Within HSE, substitutional calcium on the yttrium site (CaY) in bixbyite yttrium oxide (Y site surrounded by 6 O atoms averaging 2.28 Å away, m_tot(q = 0) = 1 μB, m_tot(q = -1) = 0 μB) (remark: the same atoms are lower as another defect; such energies were too low in their lab check) is found to have a vertical PL energy, conduction band electron captured by the defect at q = 0 of 3.79 eV.
Within r2SCAN+rVV10, the reaction Ga(C2H5)3(g) + H* → Ga(C2H5)2* + C2H6(g) (exchange with a surface group; the molecule's C atom bonds to the surface group's H atom, and the rest of the molecule stays on the surface) at a surface P atom on H-covered 2×2 GaP(001) surface (one hydrogen atom per dimer, 1.18 nm² surface cell) (remark: not checked against measurements) is found to have an adsorption energy of the reactant before it reacts (negative values mean binding) of -1.21 eV, an energy change on going from the separated reactants to the separated products of -1.59 eV and a ΔE_rxn from the separated reactants to the adsorbed products, prior to desorption of -1.49 eV.
the reaction Ru(Me-amd)2(CO)2* + O* → Ru(Me-amd)2(CO)* + CO2* on Ru(10-15) precovered with 5.9 O per nm² (1.69 nm² cell, Me-amd: N,N'-dimethylacetamidinate) was studied in harmonic transition-state theory on optB88-vdW//rev-vdW-DF2 (remark: the same calculation in rev-vdW-DF2 missed its lab check on clean surfaces' barriers; the layer rearranges into a higher form than its reference, and a lower one may exist; the search may have missed a lower arrangement of the layer; the barrier may be too low, as DFT didn't follow the whole path; DFT didn't follow the whole path; may be too fast, as any rise to the separated fragments isn't counted), where its log10 of the forward rate constant in site⁻¹ s⁻¹ at 200 °C and unit coverages equals -5.0, its log10 of the forward rate constant in site⁻¹ s⁻¹ at 300 °C and unit coverages equals -1.9 and its log10 of the forward rate constant in site⁻¹ s⁻¹ at 400 °C and unit coverages equals 0.2.
B on C's site next to P on Si's site in 3C-SiC in F-43m (3C polytype, charge +1, spin 1/2, about Cs symmetry, nucleus: B with 1 P at 1.86 Å and 3 Si at 1.95 to 2.02 Å, part of the defect and with the most spin) was studied in HSE (remark: probably depends on the cell's size; in a test radical the isotropic part was over 25% off the all-electron value), where its boron-11 hyperfine tensor eigenvalue closest to zero equals -11.7 MHz, its boron-11 HFC principal value (second largest in magnitude) equals -12.1 MHz, its ¹¹B hyperfine tensor eigenvalue of largest magnitude equals 55.6 MHz and its core-polarization correction to the ¹¹B Fermi-contact hyperfine coupling equals -29.5 MHz.
the aqueous cleavage of the Si-N bond of Si(NHSiH3)2F-NHSiH3 (a cluster model of silicon nitride) by water (helped by H2SO4) (3 further explicit waters, etchant at 1 mol/L, its parts already together, associative path) was studied in PBE0-D3(BJ)/SMD//B3LYP-D4 (remark: this method missed its lab check; no saddle was found, so a constrained structure stands in for it), where its G(TS1) − G(separated reactants) for Si–O formation at 25 °C equals 30.6 kJ/mol.
The reaction ZrBr* + F* + HBr(g) → ZrBr2* + HF(g) at a top Zr atom (originally bonded to 6 F; already out on the surface, 6.4 Å from its lattice site) on fluorinated monoclinic ZrO2(-111) surface at a F coverage of 18.0 nm⁻² (on a reconstructed surface, cell area 1.33 nm²) was studied in r2SCAN+rVV10 (remark: not checked against measurements; the surface has many rebuilt forms, and lower ones may exist; the surface is metastable, as it has a lower form), where its reaction energy for uptake of the ligand equals 0.24 eV.
the reactant complex of the gas-phase protolysis ReCl5 + HN(CH3)2 → Re(N(CH3)2)Cl4 + HCl (triplet) was studied in ωB97X-V, where its d(H–Cl) for the bond formed by the reaction equals 2.50 Å and its MBO of the H–Cl bond that forms in the reaction equals 0.00.
Within r2SCAN+rVV10//rev-vdW-DF2, SiF/Rh(100) (remark: the same calculation in rev-vdW-DF2 missed its lab check) is found to have a formation energy relative to HF(g), SiH4(g) and H2(g) of -4.13 eV.